Relaxed structures from a DFT study of a neutral S atom on P's site in H-covered GaP(001)-2×2

They can include metastable forms and reference structures, such as a clean host or a free molecule. Learned potentials proposed many of the starting structures, and made any amorphous part.

A slab (Ga56H16P63S, net moment 1 μB), relaxed in r2SCAN+rVV10 with the first 28 atoms held:
136
Lattice="10.8736 0 0 0 10.8736 0 0 0 32.5" pbc="T T F"
H 0.59 0.59 6
H 6.027 0.59 6
H 2.128 2.128 6
H 7.565 2.128 6
H 4.846 4.846 6
H 10.283 4.846 6
H 0.59 6.027 6
H 6.027 6.027 6
H 2.128 7.565 6
H 7.565 7.565 6
H 4.846 10.283 6
H 10.283 10.283 6
P 1.359 1.359 6.929
P 6.796 1.359 6.929
P 4.078 4.078 6.929
P 9.514 4.078 6.929
P 1.359 6.796 6.929
P 6.796 6.796 6.929
P 4.078 9.514 6.929
P 9.514 9.514 6.929
Ga 2.718 0 8.288
Ga 8.155 0 8.288
Ga 0 2.718 8.288
Ga 5.437 2.718 8.288
Ga 2.718 5.437 8.288
Ga 8.155 5.437 8.288
Ga 0 8.155 8.288
Ga 5.437 8.155 8.288
P 4.071 1.391 9.646
P 9.505 1.394 9.646
P 1.391 4.071 9.646
P 6.831 4.068 9.646
P 4.068 6.831 9.646
P 9.508 6.827 9.646
P 1.394 9.505 9.646
P 6.827 9.508 9.646
Ga 0.028 0.027 10.975
Ga 5.465 0.028 10.986
Ga 2.776 2.776 11.028
Ga 8.213 2.775 11.038
Ga 0.028 5.464 10.986
Ga 5.464 5.464 10.975
Ga 2.775 8.213 11.038
Ga 8.212 8.212 11.028
P 1.393 1.393 12.339
P 6.829 6.829 12.341
P 6.83 1.392 12.357
P 4.129 4.129 12.375
P 9.566 4.127 12.391
P 1.392 6.83 12.357
P 4.128 9.565 12.391
P 9.565 9.565 12.374
Ga 8.197 0.04 13.725
Ga 2.747 0.054 13.725
Ga 0.054 2.746 13.725
Ga 5.479 2.759 13.724
Ga 2.759 5.479 13.725
Ga 8.184 5.489 13.724
Ga 0.04 8.196 13.725
Ga 5.488 8.184 13.725
P 4.106 1.414 15.084
P 9.565 1.391 15.085
P 1.414 4.106 15.083
P 6.832 4.123 15.084
P 4.122 6.833 15.086
P 9.541 6.849 15.084
P 6.849 9.542 15.083
P 1.391 9.564 15.082
Ga 5.476 0.039 16.409
Ga 8.202 2.758 16.42
Ga 0.039 5.475 16.409
Ga 2.756 8.204 16.422
Ga 0.041 0.038 16.471
Ga 2.763 2.764 16.476
Ga 5.477 5.475 16.462
Ga 8.196 8.197 16.476
P 1.402 1.4 17.841
P 6.838 1.394 17.759
P 4.124 4.125 17.843
P 9.562 4.118 17.764
P 1.392 6.838 17.76
P 6.832 6.832 17.838
P 4.118 9.564 17.764
P 9.556 9.554 17.846
Ga 2.797 0.026 19.17
Ga 8.165 0.064 19.165
Ga 5.514 2.73 19.156
Ga 0.02 2.79 19.165
Ga 8.224 5.444 19.156
Ga 2.735 5.52 19.155
Ga 0.058 8.158 19.17
Ga 5.438 8.219 19.155
P 4.174 1.378 20.532
P 9.506 1.45 20.516
P 6.89 4.066 20.52
P 1.375 4.17 20.514
P 9.578 6.783 20.532
P 4.062 6.894 20.531
P 1.452 9.504 20.506
P 6.786 9.581 20.514
Ga 0.047 0.035 21.718
Ga 5.48 5.475 21.728
Ga 2.79 2.805 21.777
Ga 8.152 8.167 21.777
Ga 5.485 0.029 21.986
Ga 8.2 2.757 22.018
Ga 0.053 5.47 21.986
Ga 2.742 8.214 22.029
P 1.412 1.403 23.006
P 9.553 9.544 23.007
P 4.15 4.181 23.105
P 6.775 6.806 23.104
P 6.856 1.355 23.422
P 9.601 4.1 23.423
P 1.366 6.835 23.423
P 4.121 9.59 23.423
Ga 2.709 0.265 24.579
Ga 0.136 2.54 24.59
Ga 5.316 2.77 24.554
Ga 8.186 5.64 24.554
Ga 10.692 8.247 24.579
Ga 8.416 10.82 24.59
Ga 2.948 5.504 24.653
Ga 5.452 8.008 24.653
P 2.06 3.5 25.715
P 7.456 8.895 25.714
P 0.779 10.177 25.697
S 6.682 4.274 25.873
P 10.081 0.875 26.002
P 3.634 1.931 26.001
P 9.025 7.322 26.001
P 4.065 6.891 26.142
H 7.594 3.362 26.265
H 1.112 9.845 27.031
H 1.715 3.787 27.056
H 7.169 9.24 27.055

A slab (Ga56H16P63S, net moment 1 μB), relaxed in r2SCAN+rVV10 with the first 28 atoms held:
136
Lattice="10.8736 0 0 0 10.8736 0 0 0 32.5" pbc="T T F"
H 0.59 0.59 6
H 6.027 0.59 6
H 2.128 2.128 6
H 7.565 2.128 6
H 4.846 4.846 6
H 10.283 4.846 6
H 0.59 6.027 6
H 6.027 6.027 6
H 2.128 7.565 6
H 7.565 7.565 6
H 4.846 10.283 6
H 10.283 10.283 6
P 1.359 1.359 6.929
P 6.796 1.359 6.929
P 4.078 4.078 6.929
P 9.514 4.078 6.929
P 1.359 6.796 6.929
P 6.796 6.796 6.929
P 4.078 9.514 6.929
P 9.514 9.514 6.929
Ga 2.718 0 8.288
Ga 8.155 0 8.288
Ga 0 2.718 8.288
Ga 5.437 2.718 8.288
Ga 2.718 5.437 8.288
Ga 8.155 5.437 8.288
Ga 0 8.155 8.288
Ga 5.437 8.155 8.288
P 4.071 1.39 9.646
P 9.505 1.394 9.646
P 1.391 4.071 9.646
P 6.831 4.068 9.646
P 4.068 6.831 9.646
P 9.508 6.827 9.646
P 1.394 9.505 9.646
P 6.827 9.508 9.646
Ga 0.028 0.027 10.975
Ga 5.464 0.027 10.986
Ga 2.776 2.776 11.027
Ga 8.213 2.776 11.039
Ga 0.028 5.464 10.986
Ga 5.464 5.464 10.975
Ga 2.775 8.213 11.039
Ga 8.212 8.212 11.027
P 1.393 1.393 12.339
P 6.829 6.829 12.34
P 6.83 1.392 12.357
P 4.129 4.128 12.374
P 9.566 4.128 12.392
P 1.393 6.83 12.357
P 4.128 9.565 12.392
P 9.565 9.565 12.373
Ga 8.197 0.04 13.725
Ga 2.747 0.055 13.725
Ga 0.054 2.746 13.725
Ga 5.477 2.759 13.725
Ga 2.76 5.478 13.725
Ga 8.184 5.49 13.725
Ga 0.039 8.196 13.725
Ga 5.489 8.183 13.725
P 4.105 1.414 15.085
P 9.565 1.391 15.084
P 1.414 4.105 15.083
P 6.831 4.125 15.083
P 4.125 6.83 15.085
P 9.541 6.85 15.085
P 6.85 9.541 15.083
P 1.391 9.565 15.082
Ga 5.476 0.038 16.408
Ga 8.201 2.76 16.416
Ga 0.04 5.475 16.408
Ga 2.758 8.202 16.416
Ga 0.04 0.038 16.472
Ga 2.762 2.764 16.478
Ga 5.478 5.474 16.466
Ga 8.196 8.198 16.478
P 1.4 1.401 17.844
P 6.838 1.396 17.755
P 4.124 4.122 17.847
P 9.56 4.118 17.76
P 1.397 6.838 17.756
P 6.834 6.832 17.843
P 4.118 9.559 17.761
P 9.556 9.556 17.849
Ga 2.796 0.02 19.164
Ga 8.164 0.072 19.165
Ga 5.515 2.726 19.159
Ga 0.012 2.79 19.165
Ga 8.229 5.443 19.159
Ga 2.734 5.52 19.157
Ga 0.065 8.159 19.164
Ga 5.438 8.22 19.157
P 4.174 1.362 20.527
P 9.499 1.457 20.526
P 6.893 4.063 20.519
P 1.366 4.172 20.51
P 9.594 6.782 20.527
P 4.065 6.892 20.535
P 1.45 9.507 20.508
P 6.784 9.59 20.51
Ga 0.043 0.039 21.722
Ga 5.486 5.47 21.731
Ga 2.779 2.79 21.75
Ga 8.167 8.178 21.75
Ga 5.488 0.029 22
Ga 8.192 2.765 22.037
Ga 0.053 5.468 22
Ga 2.742 8.215 22.024
P 1.407 1.408 23.008
P 9.549 9.549 23.009
P 4.155 4.131 23.07
P 6.825 6.801 23.069
P 6.837 1.368 23.441
P 9.588 4.12 23.441
P 1.372 6.847 23.438
P 4.109 9.585 23.438
Ga 2.692 0.269 24.591
Ga 0.118 2.55 24.585
Ga 5.302 2.785 24.625
Ga 2.937 5.448 24.578
Ga 8.171 5.654 24.624
Ga 5.508 8.019 24.578
Ga 10.687 8.264 24.591
Ga 8.406 10.838 24.585
P 2.051 3.505 25.722
P 7.452 8.905 25.721
P 0.768 10.188 25.7
P 6.504 4.452 25.775
P 10.072 0.884 26.003
P 3.6 1.919 26.027
S 4.338 6.619 25.951
P 9.037 7.356 26.027
H 1.103 9.854 27.032
H 1.705 3.829 27.054
H 6.921 4.037 27.063
H 7.127 9.251 27.054

A slab (Ga56H16P63S), relaxed in r2SCAN+rVV10 with the first 28 atoms held:
136
Lattice="10.8736 0 0 0 10.8736 0 0 0 32.5" pbc="T T F"
H 0.59 0.59 6
H 6.027 0.59 6
H 2.128 2.128 6
H 7.565 2.128 6
H 4.846 4.846 6
H 10.283 4.846 6
H 0.59 6.027 6
H 6.027 6.027 6
H 2.128 7.565 6
H 7.565 7.565 6
H 4.846 10.283 6
H 10.283 10.283 6
P 1.359 1.359 6.929
P 6.796 1.359 6.929
P 4.078 4.078 6.929
P 9.514 4.078 6.929
P 1.359 6.796 6.929
P 6.796 6.796 6.929
P 4.078 9.514 6.929
P 9.514 9.514 6.929
Ga 2.718 0 8.288
Ga 8.155 0 8.288
Ga 0 2.718 8.288
Ga 5.437 2.718 8.288
Ga 2.718 5.437 8.288
Ga 8.155 5.437 8.288
Ga 0 8.155 8.288
Ga 5.437 8.155 8.288
P 4.072 1.39 9.646
P 9.504 1.394 9.646
P 1.39 4.072 9.646
P 6.831 4.068 9.646
P 4.068 6.831 9.646
P 9.508 6.827 9.646
P 1.394 9.504 9.646
P 6.827 9.508 9.646
Ga 0.027 0.027 10.974
Ga 5.465 0.027 10.987
Ga 2.776 2.776 11.027
Ga 8.212 2.776 11.039
Ga 0.028 5.464 10.987
Ga 5.464 5.464 10.974
Ga 2.775 8.213 11.039
Ga 8.213 8.213 11.027
P 1.393 1.393 12.338
P 6.83 6.83 12.338
P 6.83 1.393 12.358
P 4.128 4.128 12.374
P 9.565 4.128 12.392
P 1.393 6.83 12.358
P 4.128 9.565 12.392
P 9.565 9.565 12.374
Ga 8.197 0.04 13.726
Ga 2.745 0.055 13.724
Ga 0.054 2.744 13.724
Ga 5.477 2.759 13.725
Ga 2.76 5.478 13.725
Ga 8.183 5.492 13.724
Ga 0.04 8.197 13.726
Ga 5.491 8.182 13.724
P 4.104 1.413 15.084
P 9.566 1.391 15.086
P 1.413 4.104 15.082
P 6.829 4.128 15.082
P 4.128 6.829 15.085
P 9.54 6.851 15.085
P 6.851 9.54 15.083
P 1.391 9.566 15.083
Ga 5.476 0.036 16.406
Ga 8.2 2.765 16.412
Ga 0.038 5.473 16.406
Ga 2.762 8.202 16.412
Ga 0.04 0.037 16.474
Ga 2.759 2.762 16.475
Ga 5.479 5.476 16.469
Ga 8.198 8.201 16.48
P 6.836 1.399 17.745
P 1.399 6.836 17.745
P 1.401 1.401 17.846
P 4.12 4.12 17.845
P 9.557 4.12 17.761
P 6.835 6.835 17.846
P 4.12 9.557 17.761
P 9.557 9.557 17.853
Ga 5.511 2.721 19.147
Ga 2.727 5.517 19.147
Ga 2.794 0.015 19.162
Ga 8.161 0.083 19.156
Ga 0.008 2.788 19.162
Ga 8.23 5.451 19.162
Ga 0.077 8.155 19.156
Ga 5.444 8.223 19.162
P 4.186 1.35 20.526
P 9.5 1.455 20.52
P 6.89 4.05 20.506
P 1.349 4.188 20.506
P 9.611 6.783 20.52
P 4.051 6.888 20.526
P 1.457 9.498 20.5
P 6.781 9.613 20.5
Ga 0.042 0.023 21.705
Ga 2.699 2.716 21.677
Ga 5.539 5.522 21.675
Ga 8.196 8.215 21.706
Ga 5.49 0.023 22.024
Ga 8.196 2.768 22.024
Ga 0.042 5.47 22.024
Ga 2.747 8.215 22.024
P 1.386 1.388 22.987
S 4.119 4.119 22.952
P 6.851 6.85 22.987
P 9.556 9.556 22.988
P 6.84 1.398 23.441
P 1.398 6.84 23.441
P 9.556 4.119 23.456
P 4.119 9.556 23.455
Ga 2.674 0.247 24.564
Ga 0.096 2.525 24.568
Ga 5.283 2.803 24.602
Ga 2.956 5.435 24.601
Ga 8.142 5.713 24.568
Ga 5.563 7.991 24.564
Ga 10.686 8.27 24.588
Ga 8.426 10.842 24.588
P 2.048 3.469 25.606
P 6.19 4.77 25.606
P 7.481 8.915 25.669
P 0.757 10.197 25.669
P 10.071 0.892 26.007
P 3.6 1.909 25.958
P 4.637 6.329 25.958
P 9.04 7.347 26.007
H 1.736 3.875 26.925
H 6.501 4.365 26.926
H 7.121 9.255 26.994
H 1.117 9.858 26.994

A slab (Ga56H16P63S, net moment 1 μB), relaxed in r2SCAN+rVV10 with the first 28 atoms held:
136
Lattice="10.8736 0 0 0 10.8736 0 0 0 32.5" pbc="T T F"
H 0.59 0.59 6
H 6.027 0.59 6
H 2.128 2.128 6
H 7.565 2.128 6
H 4.846 4.846 6
H 10.283 4.846 6
H 0.59 6.027 6
H 6.027 6.027 6
H 2.128 7.565 6
H 7.565 7.565 6
H 4.846 10.283 6
H 10.283 10.283 6
P 1.359 1.359 6.929
P 6.796 1.359 6.929
P 4.078 4.078 6.929
P 9.514 4.078 6.929
P 1.359 6.796 6.929
P 6.796 6.796 6.929
P 4.078 9.514 6.929
P 9.514 9.514 6.929
Ga 2.718 0 8.288
Ga 8.155 0 8.288
Ga 0 2.718 8.288
Ga 5.437 2.718 8.288
Ga 2.718 5.437 8.288
Ga 8.155 5.437 8.288
Ga 0 8.155 8.288
Ga 5.437 8.155 8.288
P 4.072 1.391 9.646
P 9.505 1.394 9.646
P 1.39 4.071 9.646
P 6.83 4.068 9.646
P 4.068 6.831 9.646
P 9.508 6.827 9.646
P 1.394 9.505 9.646
P 6.827 9.508 9.646
Ga 0.028 0.027 10.974
Ga 5.465 0.027 10.987
Ga 2.776 2.776 11.027
Ga 8.212 2.776 11.039
Ga 0.028 5.464 10.987
Ga 5.464 5.464 10.975
Ga 2.775 8.213 11.039
Ga 8.212 8.212 11.027
P 1.393 1.393 12.338
P 6.829 6.83 12.338
P 6.831 1.392 12.358
P 4.128 4.128 12.376
P 9.565 4.128 12.392
P 1.393 6.83 12.358
P 4.128 9.565 12.392
P 9.565 9.564 12.374
Ga 8.198 0.04 13.725
Ga 2.746 0.055 13.724
Ga 0.054 2.745 13.724
Ga 5.478 2.759 13.725
Ga 2.759 5.478 13.726
Ga 8.182 5.491 13.724
Ga 0.04 8.196 13.726
Ga 5.491 8.183 13.724
P 4.106 1.413 15.085
P 9.566 1.39 15.085
P 1.411 4.105 15.084
P 6.83 4.126 15.084
P 4.127 6.83 15.085
P 9.539 6.851 15.084
P 6.851 9.54 15.083
P 1.391 9.566 15.083
Ga 5.478 0.037 16.407
Ga 8.202 2.761 16.414
Ga 0.034 5.474 16.408
Ga 2.762 8.204 16.414
Ga 0.041 0.038 16.475
Ga 2.76 2.763 16.475
Ga 5.476 5.475 16.469
Ga 8.198 8.199 16.48
P 1.395 6.841 17.746
P 1.403 1.4 17.846
P 6.84 1.397 17.751
P 4.117 4.122 17.848
P 9.557 4.116 17.766
P 6.835 6.832 17.845
P 4.122 9.559 17.763
P 9.556 9.557 17.853
Ga 5.511 2.722 19.15
Ga 2.801 0.02 19.166
Ga 8.165 0.079 19.166
Ga 0.012 2.785 19.168
Ga 8.224 5.442 19.166
Ga 2.72 5.521 19.15
Ga 0.073 8.159 19.162
Ga 5.446 8.223 19.162
P 4.188 1.357 20.535
P 9.501 1.459 20.53
P 6.876 4.055 20.522
P 1.353 4.184 20.52
P 9.609 6.774 20.522
P 4.044 6.897 20.526
P 1.459 9.506 20.508
P 6.782 9.606 20.511
Ga 0.058 0.044 21.719
Ga 2.765 2.777 21.713
Ga 5.465 5.481 21.7
Ga 8.189 8.191 21.714
Ga 5.502 0.04 22.037
Ga 8.174 2.755 22.04
Ga 0.036 5.464 22.034
Ga 2.747 8.221 22.036
P 1.415 1.421 23.019
S 4.185 4.072 23.04
P 6.816 6.831 23.008
P 9.584 9.527 22.997
P 1.412 6.819 23.446
P 6.848 1.382 23.468
P 9.534 4.118 23.462
P 4.117 9.575 23.462
Ga 8.427 10.834 24.548
Ga 2.696 0.267 24.603
Ga 0.084 2.545 24.587
Ga 2.989 5.396 24.573
Ga 8.092 5.676 24.59
Ga 5.536 7.999 24.581
Ga 10.704 8.235 24.593
Ga 5.643 2.461 25.322
P 2.012 3.504 25.671
P 7.477 8.92 25.688
P 0.768 10.171 25.689
P 6.182 4.776 25.78
P 10.069 0.864 25.997
P 4.591 6.358 25.983
P 9.027 7.334 25.998
P 3.491 1.889 26.123
H 1.677 3.96 26.967
H 7.147 9.267 27.019
H 1.114 9.852 27.022
H 6.598 4.691 27.129

A slab (Ga56H16P63S, net moment 1 μB), relaxed in r2SCAN+rVV10 with the first 28 atoms held:
136
Lattice="10.8736 0 0 0 10.8736 0 0 0 32.5" pbc="T T F"
H 0.59 0.59 6
H 6.027 0.59 6
H 2.128 2.128 6
H 7.565 2.128 6
H 4.846 4.846 6
H 10.283 4.846 6
H 0.59 6.027 6
H 6.027 6.027 6
H 2.128 7.565 6
H 7.565 7.565 6
H 4.846 10.283 6
H 10.283 10.283 6
P 1.359 1.359 6.929
P 6.796 1.359 6.929
P 4.078 4.078 6.929
P 9.514 4.078 6.929
P 1.359 6.796 6.929
P 6.796 6.796 6.929
P 4.078 9.514 6.929
P 9.514 9.514 6.929
Ga 2.718 0 8.288
Ga 8.155 0 8.288
Ga 0 2.718 8.288
Ga 5.437 2.718 8.288
Ga 2.718 5.437 8.288
Ga 8.155 5.437 8.288
Ga 0 8.155 8.288
Ga 5.437 8.155 8.288
P 4.071 1.39 9.646
P 9.505 1.394 9.646
P 1.39 4.071 9.646
P 6.831 4.068 9.646
P 4.068 6.831 9.646
P 9.508 6.827 9.646
P 1.394 9.505 9.646
P 6.827 9.508 9.646
Ga 0.027 0.027 10.975
Ga 5.464 0.028 10.986
Ga 2.775 2.775 11.027
Ga 8.212 2.776 11.039
Ga 0.028 5.464 10.987
Ga 5.465 5.465 10.975
Ga 2.776 8.212 11.039
Ga 8.213 8.213 11.028
P 1.393 1.392 12.339
P 6.831 6.83 12.339
P 6.828 1.395 12.357
P 4.127 4.129 12.373
P 9.565 4.127 12.392
P 1.394 6.829 12.357
P 4.129 9.565 12.392
P 9.564 9.565 12.376
Ga 8.194 0.043 13.724
Ga 2.746 0.053 13.725
Ga 0.054 2.744 13.725
Ga 5.475 2.761 13.725
Ga 2.761 5.477 13.725
Ga 8.185 5.491 13.725
Ga 0.041 8.195 13.725
Ga 5.492 8.182 13.725
P 4.103 1.415 15.084
P 9.562 1.392 15.085
P 1.413 4.104 15.083
P 6.827 4.129 15.083
P 4.128 6.828 15.085
P 9.545 6.848 15.085
P 6.85 9.544 15.084
P 1.394 9.561 15.083
Ga 5.471 0.038 16.408
Ga 8.198 2.767 16.413
Ga 0.043 5.473 16.412
Ga 2.764 8.197 16.418
Ga 0.036 0.032 16.467
Ga 2.757 2.761 16.479
Ga 5.479 5.479 16.473
Ga 8.204 8.203 16.474
P 6.842 1.393 17.748
P 1.385 1.397 17.839
P 4.119 4.121 17.847
P 9.552 4.126 17.763
P 1.404 6.833 17.759
P 6.839 6.849 17.841
P 4.114 9.562 17.764
P 9.57 9.543 17.856
Ga 5.513 2.72 19.144
Ga 2.76 0.001 19.16
Ga 8.174 0.069 19.151
Ga 10.866 2.781 19.161
Ga 2.732 5.513 19.168
Ga 8.244 5.481 19.162
Ga 0.086 8.146 19.185
Ga 5.452 8.24 19.162
P 4.146 1.354 20.491
P 9.508 1.422 20.535
P 6.887 4.088 20.48
P 1.335 4.163 20.503
P 4.075 6.904 20.519
P 6.818 9.602 20.522
P 9.618 6.791 20.566
P 1.444 9.497 20.552
Ga 2.73 2.753 21.714
Ga 5.5 5.496 21.712
Ga 0.015 0 21.799
Ga 8.231 8.231 21.797
Ga 5.439 0.017 21.943
Ga 8.209 2.811 21.95
Ga 0.058 5.438 22.049
Ga 2.78 8.2 22.048
P 1.434 1.353 23.029
P 4.075 4.168 22.956
P 6.894 6.799 23.026
P 9.506 9.606 23.167
S 6.731 1.501 23.301
P 9.582 4.021 23.482
P 1.415 6.824 23.465
P 4.212 9.532 23.474
Ga 5.207 2.883 24.5
Ga 2.767 0.208 24.582
Ga 2.985 5.42 24.594
Ga 8.192 5.622 24.593
Ga 5.654 7.951 24.631
Ga 10.728 8.224 24.626
Ga 0.156 2.447 24.65
Ga 8.458 10.818 24.967
P 2.078 3.468 25.699
P 6.227 4.716 25.673
P 0.933 10.082 25.748
P 7.588 8.754 25.862
P 3.663 1.899 25.977
P 4.67 6.292 26.008
P 9.16 7.169 26.063
P 10.31 0.796 26.198
H 1.771 3.783 27.042
H 6.518 4.301 26.992
H 1.368 9.694 27.038
H 7.178 8.948 27.201

A slab (Ga56H16P63S, net moment 1 μB), relaxed in r2SCAN+rVV10 with the first 28 atoms held:
136
Lattice="10.8736 0 0 0 10.8736 0 0 0 32.5" pbc="T T F"
H 0.59 0.59 6
H 6.027 0.59 6
H 2.128 2.128 6
H 7.565 2.128 6
H 4.846 4.846 6
H 10.283 4.846 6
H 0.59 6.027 6
H 6.027 6.027 6
H 2.128 7.565 6
H 7.565 7.565 6
H 4.846 10.283 6
H 10.283 10.283 6
P 1.359 1.359 6.929
P 6.796 1.359 6.929
P 4.078 4.078 6.929
P 9.514 4.078 6.929
P 1.359 6.796 6.929
P 6.796 6.796 6.929
P 4.078 9.514 6.929
P 9.514 9.514 6.929
Ga 2.718 0 8.288
Ga 8.155 0 8.288
Ga 0 2.718 8.288
Ga 5.437 2.718 8.288
Ga 2.718 5.437 8.288
Ga 8.155 5.437 8.288
Ga 0 8.155 8.288
Ga 5.437 8.155 8.288
P 4.071 1.39 9.646
P 9.505 1.394 9.646
P 1.39 4.071 9.646
P 6.83 4.068 9.646
P 4.068 6.831 9.646
P 9.508 6.827 9.646
P 1.394 9.505 9.646
P 6.827 9.508 9.646
Ga 0.028 0.028 10.975
Ga 5.465 0.027 10.987
Ga 2.776 2.776 11.028
Ga 8.213 2.775 11.038
Ga 0.027 5.464 10.987
Ga 5.464 5.464 10.975
Ga 2.775 8.213 11.039
Ga 8.212 8.212 11.027
P 1.393 1.394 12.339
P 6.829 6.83 12.339
P 6.832 1.391 12.357
P 4.129 4.128 12.376
P 9.564 4.128 12.392
P 1.392 6.831 12.357
P 4.128 9.566 12.392
P 9.566 9.564 12.373
Ga 8.199 0.039 13.725
Ga 2.746 0.055 13.725
Ga 0.054 2.747 13.725
Ga 5.48 2.757 13.724
Ga 2.759 5.479 13.725
Ga 8.182 5.491 13.725
Ga 0.039 8.197 13.725
Ga 5.489 8.182 13.725
P 4.107 1.414 15.084
P 9.566 1.39 15.085
P 1.411 4.108 15.083
P 6.829 4.125 15.084
P 4.124 6.83 15.085
P 9.541 6.85 15.085
P 6.852 9.54 15.083
P 1.392 9.565 15.083
Ga 5.477 0.034 16.407
Ga 8.203 2.763 16.414
Ga 0.037 5.478 16.411
Ga 2.758 8.201 16.418
Ga 0.044 0.04 16.473
Ga 2.766 2.769 16.473
Ga 5.47 5.471 16.468
Ga 8.195 8.195 16.479
P 6.83 1.406 17.748
P 1.414 1.402 17.84
P 9.563 4.115 17.764
P 1.395 6.839 17.759
P 6.833 6.823 17.841
P 4.125 9.551 17.762
P 9.557 9.556 17.847
P 4.106 4.134 17.856
Ga 8.161 0.082 19.144
Ga 2.81 0.02 19.16
Ga 5.5 2.732 19.151
Ga 0.041 2.801 19.161
Ga 8.223 5.434 19.162
Ga 2.714 5.529 19.186
Ga 0.069 8.161 19.167
Ga 5.43 8.194 19.161
P 4.167 1.38 20.536
P 9.529 1.448 20.491
P 6.857 4.071 20.523
P 9.599 6.77 20.518
P 1.467 9.511 20.501
P 6.788 9.586 20.479
P 1.358 4.177 20.553
P 4.057 6.884 20.566
Ga 0.073 0.049 21.711
Ga 8.173 8.177 21.711
Ga 2.787 2.802 21.801
Ga 5.443 5.443 21.797
Ga 8.235 2.782 21.946
Ga 5.467 10.864 21.949
Ga 0.02 5.475 22.047
Ga 2.743 8.238 22.049
P 1.366 1.449 23.029
P 6.779 6.876 23.027
P 9.603 9.505 22.951
P 4.169 4.07 23.17
S 6.943 1.299 23.303
P 9.46 4.144 23.475
P 1.384 6.851 23.462
P 4.092 9.656 23.48
Ga 8.471 10.789 24.494
Ga 2.646 0.357 24.65
Ga 0.033 2.594 24.581
Ga 2.945 5.453 24.626
Ga 8.018 5.726 24.633
Ga 5.48 8.056 24.592
Ga 10.69 8.255 24.59
Ga 5.22 2.861 24.971
P 1.867 3.595 25.748
P 7.446 8.961 25.669
P 0.724 10.206 25.695
P 6.081 4.93 25.867
P 10.011 0.899 25.974
P 9.004 7.387 26.006
P 4.508 6.514 26.064
P 3.364 2.008 26.198
H 1.43 3.982 27.037
H 7.157 9.38 26.989
H 1.029 9.888 27.039
H 6.487 4.741 27.207

A slab (Ga56H16P63S, net moment 1 μB), relaxed in r2SCAN+rVV10 with the first 28 atoms held:
136
Lattice="10.8736 0 0 0 10.8736 0 0 0 32.5" pbc="T T F"
H 0.59 0.59 6
H 6.027 0.59 6
H 2.128 2.128 6
H 7.565 2.128 6
H 4.846 4.846 6
H 10.283 4.846 6
H 0.59 6.027 6
H 6.027 6.027 6
H 2.128 7.565 6
H 7.565 7.565 6
H 4.846 10.283 6
H 10.283 10.283 6
P 1.359 1.359 6.929
P 6.796 1.359 6.929
P 4.078 4.078 6.929
P 9.514 4.078 6.929
P 1.359 6.796 6.929
P 6.796 6.796 6.929
P 4.078 9.514 6.929
P 9.514 9.514 6.929
Ga 2.718 0 8.288
Ga 8.155 0 8.288
Ga 0 2.718 8.288
Ga 5.437 2.718 8.288
Ga 2.718 5.437 8.288
Ga 8.155 5.437 8.288
Ga 0 8.155 8.288
Ga 5.437 8.155 8.288
P 4.072 1.39 9.646
P 9.505 1.393 9.647
P 1.391 4.07 9.647
P 6.829 4.069 9.644
P 4.068 6.83 9.647
P 9.509 6.826 9.646
P 1.394 9.504 9.645
P 6.828 9.507 9.647
Ga 0.029 0.026 10.976
Ga 5.465 0.027 10.987
Ga 2.776 2.774 11.029
Ga 8.21 2.778 11.035
Ga 0.028 5.463 10.987
Ga 5.464 5.464 10.976
Ga 2.775 8.213 11.038
Ga 8.214 8.212 11.029
P 1.395 1.389 12.342
P 6.831 6.829 12.342
P 6.831 1.396 12.355
P 4.129 4.126 12.376
P 9.562 4.127 12.39
P 1.393 6.83 12.357
P 4.128 9.564 12.391
P 9.568 9.563 12.376
Ga 8.201 0.045 13.72
Ga 2.749 0.05 13.73
Ga 0.049 2.742 13.72
Ga 5.476 2.756 13.726
Ga 2.758 5.476 13.723
Ga 8.187 5.491 13.726
Ga 0.044 8.194 13.73
Ga 5.492 8.185 13.723
P 4.106 1.412 15.091
P 9.574 1.382 15.09
P 1.403 4.103 15.076
P 6.834 4.121 15.084
P 4.129 6.827 15.081
P 9.544 6.849 15.091
P 1.396 9.559 15.092
P 6.853 9.553 15.075
Ga 5.481 0.039 16.414
Ga 8.205 2.755 16.411
Ga 0.039 5.47 16.414
Ga 2.768 8.192 16.421
Ga 0.048 0.03 16.49
Ga 2.74 2.755 16.469
Ga 5.479 5.472 16.462
Ga 8.205 8.22 16.469
P 6.859 1.391 17.765
P 4.098 4.125 17.827
P 9.564 4.097 17.77
P 1.405 6.826 17.759
P 6.831 6.858 17.822
P 4.13 9.551 17.764
P 1.407 1.391 17.866
P 9.565 9.549 17.87
Ga 5.446 2.693 19.088
Ga 8.261 5.513 19.087
Ga 8.186 0.073 19.196
Ga 0.01 2.768 19.196
Ga 2.724 5.503 19.173
Ga 0.085 8.141 19.179
Ga 5.455 8.231 19.173
Ga 2.813 10.872 19.18
S 6.852 4.105 20.391
P 4.217 1.324 20.548
P 1.371 4.144 20.533
P 9.631 6.739 20.548
P 4.079 6.876 20.523
P 1.48 9.476 20.533
P 6.812 9.585 20.533
P 9.512 1.443 20.573
Ga 0.068 0.013 21.75
Ga 2.779 2.727 21.74
Ga 5.48 5.476 21.733
Ga 8.229 8.177 21.74
Ga 5.539 0.003 22.072
Ga 8.233 2.721 22.148
Ga 0.078 5.415 22.071
Ga 2.776 8.179 22.054
P 1.441 1.363 23.045
P 4.194 4.048 23.011
P 6.907 6.762 23.011
P 9.592 9.514 23.046
P 6.895 1.323 23.543
P 9.631 4.059 23.542
P 1.448 6.785 23.481
P 4.17 9.507 23.482
Ga 2.751 0.212 24.613
Ga 5.329 2.765 24.625
Ga 3.037 5.351 24.592
Ga 8.19 5.626 24.624
Ga 5.604 7.918 24.593
Ga 10.744 8.204 24.613
Ga 0.174 2.5 24.663
Ga 8.454 10.78 24.665
P 2.13 3.426 25.739
P 6.247 4.707 25.727
P 7.529 8.823 25.74
P 0.83 10.125 25.727
P 3.691 1.849 26.044
P 4.678 6.276 26.018
P 9.107 7.263 26.044
P 10.137 0.818 26.06
H 1.824 3.8 27.068
H 6.579 4.376 27.061
H 7.155 9.13 27.069
H 1.18 9.776 27.052
